Simulation summary

r2SCAN+DMFT at 600 K with a fixed double counting, paramagnetic, from the conductivity under 0.5 eV predicts that β-MnNi has a DMFT plasma energy from the partial conductivity sum rule with a cutoff of 0.5 eV of 4.13 eV.
r2SCAN+DMFT at 600 K with a fixed double counting, paramagnetic, from the conductivity under 0.5 eV gives trigonal Hf2NbMn8Al (P3m1, no. 156) a DMFT plasma energy from the partial conductivity sum rule with a cutoff of 0.5 eV of 4.16 eV.
r2SCAN+DMFT at 600 K with a fixed double counting, paramagnetic, from the conductivity under 0.5 eV predicts that monoclinic Mn3Ga2Al2 (C2/m, no. 12) has a DMFT plasma energy from the partial conductivity sum rule with a cutoff of 0.5 eV of 3.47 eV.
r2SCAN+DMFT at 600 K with a fixed double counting, paramagnetic, from the conductivity under 0.5 eV gives MnFe2Ga3 (Cmmm) a DMFT plasma energy from the partial conductivity sum rule with a cutoff of 0.5 eV of 3.69 eV.
r2SCAN+DMFT at 600 K with a fixed double counting, paramagnetic, from the conductivity under 0.5 eV gives MnZn8 (I4/mmm) (double counting: fixed, kelvin: 600, wavelength: 250) a DMFT plasma energy from the partial conductivity sum rule with a cutoff of 0.5 eV of 5.81 eV.
r2SCAN+DMFT at 600 K with no U on the anions, paramagnetic, from the conductivity under 0.5 eV gives cubic AlTi7N8 (Fm-3m, no. 225) a DMFT plasma energy from the partial conductivity sum rule with a cutoff of 0.5 eV of 6.19 eV.
r2SCAN+DMFT at 600 K with a fixed double counting, paramagnetic, from the conductivity under 0.5 eV predicts that ZrMn6Ga2Sn4 (P6/mmm) has a DMFT plasma energy from the partial conductivity sum rule with a cutoff of 0.5 eV of 3.36 eV.
r2SCAN+DMFT at 600 K with a fixed double counting, paramagnetic, from the conductivity under 0.5 eV gives Fe3Ni13 (P-6m2) a DMFT plasma energy from the partial conductivity sum rule with a cutoff of 0.5 eV of 5.23 eV.
r2SCAN+DMFT at 600 K with no U on the anions, paramagnetic, from the conductivity under 0.5 eV gives monoclinic Ti5TaN6 (C2/m, no. 12) a DMFT plasma energy from the partial conductivity sum rule with a cutoff of 0.5 eV of 7.65 eV.
r2SCAN+DMFT at 600 K with a fixed double counting, paramagnetic, from the conductivity under 0.5 eV predicts that cubic Co (Fm-3m, no. 225) (double counting: fixed, bands: r2scan, kelvin: 600, wavelength: 5000) has a DMFT plasma energy from the partial conductivity sum rule with a cutoff of 0.5 eV of 6.96 eV.
r2SCAN+DMFT at 600 K with a fixed double counting, paramagnetic, from the conductivity under 0.5 eV gives rhombohedral Mn3CoSi4 (R3, no. 146) a DMFT plasma energy from the partial conductivity sum rule with a cutoff of 0.5 eV of 2.77 eV.
r2SCAN+DMFT at 600 K with no U on the anions, paramagnetic, from the conductivity under 0.5 eV gives orthorhombic BiTi8O7 (Cmmm, no. 65) a DMFT plasma energy from the partial conductivity sum rule with a cutoff of 0.5 eV of 3.06 eV.
r2SCAN+DMFT at 600 K with a fixed double counting, paramagnetic, from the conductivity under 0.5 eV predicts that trigonal DyFe2Al (P-3m1, no. 164) has a DMFT plasma energy from the partial conductivity sum rule with a cutoff of 0.5 eV of 3.85 eV.
r2SCAN+DMFT at 600 K with a fixed double counting, paramagnetic, from the conductivity under 0.5 eV predicts that orthorhombic NdThCo4 (Pmmm, no. 47) has a DMFT plasma energy from the partial conductivity sum rule with a cutoff of 0.5 eV of 3.20 eV.
r2SCAN+DMFT at 600 K with a fixed double counting, paramagnetic, from the conductivity under 0.5 eV predicts that Mn4Fe2Ga3 (I4/mmm) (double counting: fixed, bands: r2scan, kelvin: 600, wavelength: 5000) has a DMFT plasma energy from the partial conductivity sum rule with a cutoff of 0.5 eV of 3.79 eV.
r2SCAN+DMFT at 600 K with no U on the anions, paramagnetic, from the conductivity under 0.5 eV gives TiN (double counting: following, bands: r2scan, kelvin: 600, wavelength: 633) a DMFT plasma energy from the partial conductivity sum rule with a cutoff of 0.5 eV of 7.24 eV.
r2SCAN+DMFT at 600 K with a fixed double counting, paramagnetic, from the conductivity under 0.5 eV predicts that Zr2FeCo3 (R-3m) has a DMFT plasma energy from the partial conductivity sum rule with a cutoff of 0.5 eV of 4.37 eV.
r2SCAN+DMFT at 600 K with no U on the anions and a fixed double counting, paramagnetic, from the conductivity under 0.5 eV predicts that tetragonal Sc4TiN5 (I4/mmm, no. 139) (double counting: fixed, bands: r2scan, kelvin: 600, wavelength: 633) has a DMFT plasma energy from the partial conductivity sum rule with a cutoff of 0.5 eV of 3.53 eV.
r2SCAN+DMFT at 600 K with no U on the anions and a fixed double counting, paramagnetic, from the conductivity under 0.5 eV gives ThCr2Si2-type BaCo2As2 (I4/mmm, no. 139) a DMFT plasma energy from the partial conductivity sum rule with a cutoff of 0.5 eV of 3.83 eV.
r2SCAN+DMFT at 600 K with a fixed double counting, paramagnetic, from the conductivity under 0.5 eV predicts that tetragonal Fe2Pt (I4/mmm, no. 139) (double counting: fixed, bands: r2scan, kelvin: 600, wavelength: 5000) has a DMFT plasma energy from the partial conductivity sum rule with a cutoff of 0.5 eV of 4.99 eV.
r2SCAN+DMFT at 600 K with a U on the anions, paramagnetic, from the conductivity under 0.5 eV predicts that trigonal YIr2O6 (P-31m, no. 162) (double counting: following, bands: r2scan, kelvin: 600, wavelength: 633) (remark: as a metal, which may be false) has a DMFT plasma energy from the partial conductivity sum rule with a cutoff of 0.5 eV of 1.93 eV.
r2SCAN+DMFT at 600 K with a fixed double counting, paramagnetic, from the conductivity under 0.5 eV gives B2 TiCo a DMFT plasma energy from the partial conductivity sum rule with a cutoff of 0.5 eV of 5.13 eV.
r2SCAN+DMFT at 600 K with no U on the anions and a fixed double counting, paramagnetic, from the conductivity under 0.5 eV gives monoclinic In2V2O7 (C2/m, no. 12) (double counting: fixed, bands: r2scan, kelvin: 600, wavelength: 633) (remark: as a metal, which may be false) a DMFT plasma energy from the partial conductivity sum rule with a cutoff of 0.5 eV of 1.51 eV.
r2SCAN+DMFT at 600 K with no U on the anions, paramagnetic, from the conductivity under 0.5 eV predicts that monoclinic Ti11O14 (C2/m, no. 12) has a DMFT plasma energy from the partial conductivity sum rule with a cutoff of 0.5 eV of 4.65 eV.
r2SCAN+DMFT at 600 K with no U on the anions, paramagnetic, from the conductivity under 0.5 eV predicts that orthorhombic TiMoN2 (Pmmn, no. 59) has a DMFT plasma energy from the partial conductivity sum rule with a cutoff of 0.5 eV of 2.51 eV.
r2SCAN+DMFT at 600 K with no U on the anions, paramagnetic, from the conductivity under 0.5 eV gives Ti10O13 (C2/m) a DMFT plasma energy from the partial conductivity sum rule with a cutoff of 0.5 eV of 4.50 eV.
r2SCAN+DMFT at 600 K with a fixed double counting, paramagnetic, from the conductivity under 0.5 eV gives D8₈ Mn5Si3 a DMFT plasma energy from the partial conductivity sum rule with a cutoff of 0.5 eV of 3.61 eV.
r2SCAN+DMFT at 600 K with a fixed double counting, paramagnetic, from the conductivity under 0.5 eV predicts that Co2FeSi (Fm-3m) has a DMFT plasma energy from the partial conductivity sum rule with a cutoff of 0.5 eV of 3.60 eV.
r2SCAN+DMFT at 600 K with no U on the anions, paramagnetic, from the conductivity under 0.5 eV predicts that trigonal Ti9O2N4 (P-3c1, no. 165) has a DMFT plasma energy from the partial conductivity sum rule with a cutoff of 0.5 eV of 3.57 eV.
r2SCAN+DMFT at 600 K with a fixed double counting, paramagnetic, from the conductivity under 0.5 eV predicts that Heusler Co2TiAl (Fm-3m, no. 225) (double counting: fixed, kelvin: 600, wavelength: 365) has a DMFT plasma energy from the partial conductivity sum rule with a cutoff of 0.5 eV of 3.38 eV.
r2SCAN+DMFT at 600 K with a fixed double counting, paramagnetic, from the conductivity under 0.5 eV predicts that tetragonal Mn2Rh (I4/mmm, no. 139) (double counting: fixed, bands: r2scan, kelvin: 600, wavelength: 5000) has a DMFT plasma energy from the partial conductivity sum rule with a cutoff of 0.5 eV of 4.07 eV.
r2SCAN+DMFT at 600 K with no U on the anions, paramagnetic, from the conductivity under 0.5 eV predicts that cubic ZnMn2Te4 (Fd-3m, no. 227) (double counting: following, bands: r2scan, kelvin: 600, wavelength: 5000) has a DMFT plasma energy from the partial conductivity sum rule with a cutoff of 0.5 eV of 2.61 eV.